DFT results

1. am-InGaZnO₄, In atom (bonded to 5 O; 3.05 Å from the defect) at interstitial H (charge -1; as H on metal; nearest metals Zn at 1.7 Å, In at 1.9 Å, Zn at 2.4 Å, In at 3.1 Å and Ga at 3.5 Å): r2SCAN meta-GGA (remark: not checked against measurements; a learned potential made the glass; usually not the lowest form at this charge; without the cell's charged background, about 0.2 eV higher per unit of positive charge; with the core hole its sign may differ) initial-state In 1s binding-energy shift (relative to its element's mean in the defect-free film) -0.34 eV, initial-state In 1s binding-energy shift (relative to the same atom without the defect) -0.01 eV